Simulation summary

Q: What does r2SCAN give for CuW3Se6 in Cmc21, No. 36?
A: The density is 8.93 g/cm³, the energy above competing phases is 191 meV/atom, the cohesive energy is 4.66 eV/atom and the states at Fermi level is 0.39 per eV per atom.

Q: What does PBE give for CeNbCo7 in R-3m, No. 166?
A: The density is 8.95 g/cm³, the energy above competing phases is 41 meV/atom, the cohesive energy is 5.29 eV/atom and the states at Fermi level is 1.53 per eV per atom.

Q: What does r2SCAN give for IrSbP in P21/c?
A: The density is 10.23 g/cm³, the energy above competing phases is -11 meV/atom and the cohesive energy is 4.98 eV/atom.

Q: What does r2SCAN give for LiLuPtIn in F-43m, No. 216?
A: The density is 11.08 g/cm³, the energy above competing phases is 22 meV/atom, the cohesive energy is 4.36 eV/atom and the states at Fermi level is 0.60 per eV per atom.